According to HSE06-D3(BJ)//r2SCAN+rVV10, the etch step (*O)3Si(OH) + H2O(g) + H2O(g) → (*O)2Si(OH)2 + *OH + H2O(g) (H2O breaking the Si-O back bond, with a second H2O as the proton's relay) on silanol-terminated alpha-cristobalite SiO₂ (101) surface, 4.9 OH nm⁻², all single silanols (cell area 1.63 nm²) (remark: not checked against measurements; a better way to the gas may need less) has an energy of the desorbed gaseous product relative to its adsorbed state of 0.34 eV.